DFT (PBEsol) predicts that IrYSi3 (I4mm, #107) has a formation energy of -0.85 eV/atom.
DFT (r2SCAN) gives RhLaP (I4_1md, #109) a formation energy of -1.40 eV/atom.
DFT (LDA) predicts that ordered MgS0.75Te0.25 (R3m, #160) has a hole mass (harmonic mean over directions) of 0.413 m_e.
PET-OMat-S (machine-learned potential) predicts that CdCo2ZrHf (C2, #5) has a highest zone-centre vibration of the computed cell of 252.6 cm⁻¹.